Calculated properties

fergusonite yttrium orthoniobate by HSE06@PBE → theoretical minimum vertical band gap 5.804 eV [observed: band gap = 4.1 eV]
Au1 Bi1 Ni2(110) in Fm-3m, film thickness 8.9 Å by DFT (PBE) (remark: doubtful: it includes the strain energy of another functional's geometry) → surface energy 0.5 J/m^2
L12 Ni3Fe(111), film thickness 4.0 Å by DFT (PBEsol) → nearest-neighbor distance averaged over all atoms 2.388 angstrom, film thickness measured between the outermost atomic centers 1.952 angstrom, minimum atomic pair distance r_min 2.388 angstrom
MgZnO2 in P3m1, (11-20) surface, 4.9 Å film by SevenNet-l3i5 (machine-learned potential) → surface energy 1.1 J/m^2